Calculated properties

DFT-LDA run on cubic MgTiRuIr in #216 finished: density of states within about 0.2 eV of the Fermi level = 0.694 states/eV per atom, mean Fermi velocity = 4.447 10⁵ m/s, shear modulus (Hill average) = 93.15 GPa, Young's modulus (Hill average) = 244.2 GPa, elastic constant C11 = 333.0 GPa, elastic constant C12 = 156.2 GPa
DFT-LDA run on hexagonal YAgSi in #189 finished: density of states within about 0.2 eV of the Fermi level = 0.164 states/eV per atom
DFT (PBEsol) run on K3F2Br in Immm (remark: without LO-TO splitting) finished: top optical phonon = 224 cm⁻¹
r2SCAN+rVV10 run on trigonal Fe2Co3Ge in #164 finished: density of states within about 0.2 eV of the Fermi level = 0.227 states/eV per atom, spin polarisation near the Fermi level = 29.94 %, largest spin moment on one atom = 3.143 μB
rVV10 run on NbWSe4 in Cm, on the lattice of NbWTe4 finished: lowest optical phonon at the zone centre (negative if imaginary) = -35.21 cm⁻¹
Hartree-Fock+SOC run on tetragonal KRb3Sr4Bi4 in #107 finished: volume = 53.3 Å³ per atom
HSEsol run on CsLiMnTe2 in I-4m2, +0.8% biaxial strain in the (001) plane (remark: not the ground state) finished: volume = 32.2 Å³ per atom
r2SCAN+rVV10 run on tetragonal BaN2 (barium pernitride) in #139 finished: density of states within about 0.2 eV of the Fermi level = 0.563 states/eV per atom, mean Fermi velocity = 5.399 10⁵ m/s
r2SCAN meta-GGA run on trigonal GeSi5 in #156, at 1.5 GPa finished: volume = 20.2 Å³ per atom
MS-PBEl run on Na4CaSb2 in R-3m finished: mean electron mass = 0.12 electron masses
HSE06+BSE run on tetragonal Mg4ZnO5 in #139 finished: refractive index at 589 nm with excitons = 1.896
r2SCAN+rVV10 run on orthorhombic Mg6ZrSn in #38 finished: volume = 22.0 Å³ per atom
DFT (PBEsol) run on monoclinic LuVO4 (lutetium orthovanadate) in #13 finished: static permittivity = 19.8
HSE06 hybrid DFT run on CsCl-type PdIn, +2.25% uniaxial strain along [111], other dimensions held finished: calculated band gap = 0.00 eV [experiment: unstrained PdIn (B2, Pm-3m): band gap = 0 eV (a metal, no gap)]
HSE06 hybrid DFT run on tetragonal BeAg2TiS4 in #121 finished: calculated band gap = 1.97 eV
DFT (PBEsol) run on tetragonal CsNaCdTe2 in #119 finished: elastic constant C13 = 10.72 GPa, elastic constant C33 = 25.95 GPa, elastic constant C44 = 8.72 GPa, Poisson's ratio (Hill average) = 0.261, longitudinal speed of sound in a polycrystal = 2.535 km/s, transverse speed of sound in a polycrystal = 1.442 km/s